Formula & System & Theory & Remark & Number of s electrons gained within the atom's sphere on introducing the defect \\
\hline
low-density a-InGaZnO4 (ρ = 5.53 g/cm³) & Ga atom (with a share of the trapped electrons; neighbours O at 1.87, 1.88 and 1.92 Å; nearest metal Ga at 2.40 Å; 4.55 Å from the defect) at an O vacancy holding one H (charge -1; as H on metal; the missing O was bonded to 1 In and 2 Ga; nearest metals Ga at 1.6 Å, In at 2.1 Å, Ga at 2.5 Å, Zn at 3.4 Å and In at 3.5 Å) & r2SCAN & a learned potential made the glass; metals trap two of the electrons, and in HSE06 such forms are almost never as stable as charge +1; includes a lasting rearrangement of the glass & 0.12 \\